HSE06 hybrid DFT run on CuIn2SbSe2 in I-4m2 (remark: doubtful: the gap is so narrow that the bands may be inverted) finished: hole conductivity effective mass (directional harmonic mean) = 0.106 m_0
r2SCAN meta-GGA run on Pb2STe in R3m, ε_biax = -0.5% in the (0001) plane finished: hole conductivity effective mass (directional harmonic mean) = 0.157 m_0, E(ε) − E(0) = 0.366 meV per atom, ⟨σ∥⟩ (tension positive) = -0.366 GPa